| compound | case | functional | remark | elastic constant C11 [GPa] | elastic constant C22 [GPa] | elastic constant C33 [GPa] | elastic constant C23 [GPa] | elastic constant C13 [GPa] | elastic constant C12 [GPa] |
|---|---|---|---|---|---|---|---|---|---|
| W-doped polar orthorhombic (Pca2_1) Hf₀.₅Zr₀.₅O₂ with W on 12.5% of the cation sites and compensating vacancies on 6.25% of the cation sites | stress-free, one quasi-random Zr14Hf12W4O64 cell, single domain, axis 1 the long one and 3 along the polarization as counted from fluorite | DFT (r2SCAN) | not checked against measurements; the polar phase is strongly distorted | 194 | 295 | 284 | 112 | 50 | 102 |